With rev-vdW-DF2//r2SCAN+rVV10, we obtain for MoCl5 adsorbed on a full inhibitor layer of aniline (bound by aniline + OH* → C6H6N* + H2O; 2.7 per nm²) on amorphous TiO₂ surface bearing 4.1 OH groups per nm² (slab cell with a surface area of 1.46 nm²) (remark: not checked against measurements; includes a rearrangement of the surface; its electronic state is in doubt; one patch of a glass that a learned potential made) a molecular adsorption energy (negative if bound) of -1.17 eV.
With r2SCAN-D4//ωB97X-D3(BJ), we obtain for gaseous SnCl3(NH2) (name: amidotrichlorotin) (remark: not checked against measurements) a vertical ionization energy of 10.33 eV, an adiabatic ionization energy of 9.52 eV, a vertical electron affinity of 0.73 eV, an adiabatic electron affinity of 2.16 eV and an anion vertical detachment energy of 3.49 eV.
Calculations on a C atom (bonded to O and Ru of the surface) of reacted CF (split into CO (with O from the slab, on Ru) and F (on Ru)) on (0001) face of ruthenium with 25% of its hcp hollows filled by oxygen in a 2×2 superstructure (adsorbate coverage of 0.99 per nm²) with PBEsol ΔSCF on r2SCAN+rVV10 geometries (remark: its lab check passed, but had no case like this; other products may be lower) yield a core-level C 1s binding energy (from the Fermi level, calibrated to one measured line) of 285.64 eV.
Calculations on a C atom (in C9H24HfN3; bonded to 3 H and N; one of 3 alike) of the adsorbed product of the step Ge-H* + Hf(NEtMe)4 → Ge-Hf(NEtMe)3* + HNEtMe on hydrogen-passivated Ge(100)-2×1 surface with a single H on every dimer atom (adsorbate coverage of 0.78 per nm²) with r2SCAN ΔSCF on r2SCAN+rVV10 geometries (remark: its lab check passed, but had no case like this; the product may have lower forms) yield a core-level C 1s binding energy (from the vacuum level of the adsorbate-free surface, calibrated to one measured line) of 290.15 eV.
Calculations on an F atom (in F5Mo; bonded to Mo, and to W of the surface; one of 4 alike) of the adsorbed product of the step MoF6 → MoF5* + F* on pristine W(110) (adsorbate coverage of 0.88 per nm²) with r2SCAN ΔSCF on r2SCAN+rVV10 geometries (remark: not checked against measurements; the product may have lower forms) yield a core-level F 1s binding-energy shift (relative to F bonded to Mo in gaseous MoF6, after adding the adsorbate-free surface's work function) of -4.16 eV, an initial-state part of the F 1s shift (relative to F bonded to Mo in gaseous MoF6, after adding the adsorbate-free surface's work function) of -1.40 eV and a final-state (screening) part of the F 1s shift (relative to F bonded to Mo in gaseous MoF6, after adding the adsorbate-free surface's work function) of -2.76 eV.
Calculations on the reaction [C2H5O]* + MoCl5 → Cl* + [C2H5O]MoCl4 at a full inhibitor layer of ethanol (bound by EtOH → C2H5O* + ½ H2; 6.7 per nm²) on bare TiN(100) surface (in-plane cell area 1.78 nm², pressure of the gas 10 Pa) with transition-state theory on r2SCAN+rVV10 (remark: not checked against measurements; each molecule is taken to wait as the bound ion; from a constrained structure, not a true saddle; the adsorbed precursor is ionized, so this holds only at about one per cell; the separated products may be too high; with estimated vibrations) yield a log10 of the net rate per site in s⁻¹, ignoring competing reactions (250 °C) of -5.2, a log10 of the net rate per site in s⁻¹, ignoring competing reactions (400 °C) of -3.6 and a log10 of the net rate per site in s⁻¹, ignoring competing reactions (550 °C) of -3.3.
Calculations on perovskite SrTiO3 with 1 Ta for Ti and 1 N for O in 8 formula units (lowest arrangement found, stress-free, space group P1, pseudocubic axes a ≤ b ≤ c, single domain at 0 K and fixed strain) with r2SCAN+rVV10 with PBEsol's Born charges and ε∞ (remark: this method missed its lab check; a very soft mode makes the permittivity uncertain along one axis; the cell is polar, so this may be a frozen ferroelectric's response; omits the quantum motion that keeps real SrTiO3 non-polar) yield a lowest principal static permittivity of 107, a middle principal static permittivity of 254 and a highest principal static permittivity of 350.
With rev-vdW-DF2//r2SCAN+rVV10, we obtain for the reaction BCl3(g) + H* → BCl2* + HCl(g) (exchange with a surface group; the two bonds swap partners) at a surface Si atom on H-covered Si(110) (1.25 nm² cell) (remark: not checked against measurements) an activation barrier (from the adsorbed state) of 1.82 eV, a transition-state energy (relative to the separated reactants) of 1.55 eV, a reverse barrier (from the adsorbed products) of 0.91 eV and an overall barrier (largest rise from any state to a later one, desorption included) of 1.82 eV.
Calculations on a Ga atom (bonded to 4 O and 1 H; to 4 O without the defect; 1.85 Å from the defect) at an O vacancy holding two H (charge +2; as one H on metal and a hydroxyl; the missing O was bonded to 2 Ga and 1 Zn; nearest metals Ga at 1.9 Å, Ga at 1.9 Å, Zn at 2.6 Å, In at 3.6 Å and Ga at 3.8 Å) in amorphous InGaZnO₄ with a low mass density of 5.24 g cm⁻³ with DFT (r2SCAN) (remark: not checked against measurements; a learned potential made the glass; without the cell's charged background, about 0.2 eV higher per unit of positive charge; with the core hole its sign may differ) yield an initial-state Ga 1s binding-energy shift (relative to its element's mean in the defect-free film) of 0.55 eV and an initial-state Ga 1s binding-energy shift (relative to the same atom without the defect) of 0.25 eV.
With harmonic transition-state theory on r2SCAN+rVV10//rev-vdW-DF2, we obtain for CHOH* dissociation into CH* and OH* on Ir(111) (remark: the same calculation in rev-vdW-DF2 missed its lab check on barriers) a log10 of the forward rate constant in s⁻¹ (200 °C) of 6.9, a log10 of the forward rate constant in s⁻¹ (300 °C) of 7.8, a log10 of the forward rate constant in s⁻¹ (400 °C) of 8.5 and a log10 of the backward rate constant in s⁻¹ (300 °C, per site at unit coverages) of 4.2.
Calculations on a free-standing (-101) film of 8 cation layers cut from monoclinic (P21/c) HfO2 (in-plane lattice relaxed, with areas as cut, bare) with r2SCAN+rVV10 (remark: not checked against measurements) yield a mean bond length of O bound to 2 cations (at the surface) of 2.00 Å, a mean Bader charge of O bound to 2 cations (at the surface) of -1.26 e, a mean bond length of O bound to 3 cations (at the surface) of 2.10 Å and a mean Bader charge of O bound to 3 cations (at the surface) of -1.30 e.
Calculations on an In atom (bonded to 6 O at 2.09 to 2.27 Å) in non-crystalline In–Ga–Zn oxide with [In]:[Ga]:[Zn] = 4:1:1 (defect-free quenched configuration #3) with r2SCAN with semicore states (remark: such values missed their lab check, which had only other elements; a learned potential made the glass) yield a quadrupole coupling C_Q of ¹¹⁵In of 189 MHz.